DFT results

HSE06 with spin-orbit coupling run on GeTe [P213] finished: difference between the direct and fundamental band gaps (HSE06+SOC) = 0.00 eV, HSE06 band gap reduction due to spin-orbit coupling = 0.11 eV
r²SCAN+rVV10 run on Sn3In8Tl4Te19 [No. 5] finished: density ρ = 6.07 g/cm3, E_hull (compound itself excluded from the hull) = 61 meV per atom, crystal binding energy relative to isolated atoms = 2.94 eV/atom
r²SCANh run on Nb3ScO6 [No. 182] finished: total magnetic moment per atom = 0.0 μB per atom
r²SCAN+rVV10 run on SnK2SbCl [No. 156] finished: heat of formation = -1.2 eV/atom
r²SCAN run on strontium metaborate [No. 14] finished: heat of formation = -2.9 eV/atom
Boltzmann equation in PET-MAD, on a structure that the potential relaxed and DFT didn't run on TlLiTe2 [No. 122], temperature: 300 finished: directionally averaged lattice contribution to the thermal conductivity at 300 K (MLFF + BTE) = 1.02 W m-1 K-1, phonon thermal conductivity in the direction of highest conductivity at 300 K from Boltzmann transport calculations with an ML potential = 1.08 W m-1 K-1, min. principal κ_L (300 K, BTE, MLIP) = 0.99 W m-1 K-1, κ_L anisotropy (max/min) at 300 K from the phonon BTE with an ML potential = 1.08, κ_L,avg (300 K, isotopically pure, BTE, MLIP) = 1.03 W m-1 K-1, phonon ⟨Γ/ω⟩ at 300 K (MLIP, BTE) = 3.00 %
r²SCAN+rVV10 run on CoZnS2 [No. 160] finished: total magnetic moment per atom = 0.0 μB per atom
Meep, on r²SCAN with the gap of HSE06 run on Li5Ag3Mg4Ge4Te16 [P-4] finished: extinction ratio of the wire grid at 248 nm = 59.4 dB, wire-grid transmittance T at λ = 248 nm = 41 %
r²SCAN+rVV10 run on Ga14Au8K [No. 139] finished: volume per atom = 19 Å³/atom
r²SCAN run on AlCu7 [No. 225] finished: volume per atom = 12 Å³/atom
PBEsol run on WInO4 [No. 12] finished: volume per atom = 12 Å³/atom
r²SCAN run on CsSnBi [C2221], (100) surface finished: surface energy = 0.2 J/m^2
Meep, on r²SCAN with the gap of HSE06 run on ordered Ga0.5Al1.5Se3 [No. 1] finished: extinction ratio of the wire grid at 193 nm = 31.2 dB, wire-grid transmittance T at λ = 193 nm = 25 %
a learned potential, quasi-harmonic to first order, on a structure that the potential relaxed and DFT didn't run on Al3Hf4 [No. 191] finished: MLIP-predicted c-axis CTE at 300 K = 10.2 10⁻⁶/K
DD-r²SCANH with spin-orbit coupling run on LuNaO2 [No. 166] finished: computed band gap E_g = 7.0 eV
r²SCAN run on FeCo3 [Pm-3m] finished: bulk modulus = 202 GPa
r²SCAN run on Sr4Ga10Ge13 [I-43m] finished: heat of formation = -0.3 eV/atom
r²SCAN run on BeNiMn2 [No. 129] finished: direction-averaged CLTE at 300 K (full QHA with r2SCAN) = 12.6 10⁻⁶/K, proportion of the positive part of the thermal expansion coefficient α at 300 K cancelled by phonons with Grüneisen parameter γ < 0, from the r2SCAN functional = 0.00 %, absolute difference between the r2SCAN mean linear thermal expansion coefficient at 300 K and 21 × 10⁻⁶/K = 8.6 10⁻⁶/K
PBE0 run on Zr2ThGeO8 [No. 8] finished: E_g^PBE0 = 6.48 eV
r²SCAN+U, with HSE06's ε∞ run on FeAsO4 [Cmmm] finished: total (electronic + ionic) dielectric constant = 18
r²SCAN run on YGdH2O2 [No. 122] finished: volume per atom = 13 Å³/atom
r²SCAN run on Be4Cu3Co [No. 229] finished: largest atomic magnetic moment = 1.33 Bohr magnetons, magnetization = 0.21 T, absolute spin polarisation at the Fermi level = 17 %, energy of the lowest non-ferromagnetic order relative to the ferromagnetic state = 24 meV per magnetic atom
r²SCAN+rVV10 run on AlAs [P42/mnm], (201) surface finished: surface energy = 0.9 J/m^2
r²SCAN with the gap of HSE06, with independent particles run on HfZrO4 [Pc] finished: largest principal static electronic refractive index n(0) = 2.15, effective single-oscillator energy = 10.1 eV